Q: What does PET-OMat-S (machine-learned potential) give for Sr2AgAuSb2 in P-6m2?
A: The elastic constant C44 is 19.86 GPa.

Task: estimate the SevenNet-0 (machine-learned potential) result for Nd2ZnO4 in I4/mmm.
Answer: bulk modulus 129 GPa

Task: estimate the GGA-PBEsol result for α-O3W in P4/nmm.
Answer: lattice constant a 5.337 Å, lattice constant c 3.914 Å, density 6.906 g/cm³, mean distance to the nearest neighbour 1.837 Å, shortest distance from O to its first shell of neighbours 1.772 Å and longest distance from O to its first shell of neighbours 1.901 Å
Experiment gives O3W (P4/nmm) a = 5.25, c = 3.915 Å (tetragonal, above 700 °C). Experiment gives O3W (P21/c) a density of 7.16 g/cm³ (crystalline, approximate).

Task: estimate the PBE+U result for tetragonal CoLa2O5Sr in I4/mcm.
Answer: largest spin moment on one atom 2.590 μB

Task: estimate the GGA-PBE result for Sr3Hf2SnO9 in P4/mmm.
Answer: volume 14 Å³ per atom

Task: estimate the HSE06@PBE result for Mo2SSe3 in P3m1.
Answer: calculated band gap 1.1 eV

Task: estimate the GGA-PBEsol result for cubic Mn5O8Zn in F-43m.
Answer: density 5.704 g/cm³, mean distance to the nearest neighbour 1.943 Å, lattice constant a 8.168 Å and mean distance from the Mn site to its first shell of neighbours 1.947 Å

Task: estimate the r²SCAN result for hexagonal ordered Sn0.5Ge0.5 in P63mc (+0.8% uniaxial strain parallel to [11-20]).
Answer: lowest optical phonon at the zone centre (negative if imaginary) 41.04 cm⁻¹